Computed values

Sr2Hf7O16 (R-3) (temperature: 300, grain: 20, mass of: Sr, mass: 40.1) was studied in Boltzmann equation in the hybrid HSE06, with Sr's mass set to 40.1, where its average lattice thermal conductivity at room temperature for a grain size of 20 nm (BTE, HSE06, atomic mass of one element changed) equals 2.18 W m⁻¹ K⁻¹.

Within Boltzmann equation in the hybrid HSE06, with Mg's mass set to 112.4, monoclinic magnesium tetraphosphide (P2_1/c) (temperature: 300, grain: 20, mass of: Mg, mass: 112.4) is found to have an average lattice thermal conductivity at room temperature for a grain size of 20 nm (BTE, HSE06, atomic mass of one element changed) of 1.63 W m⁻¹ K⁻¹.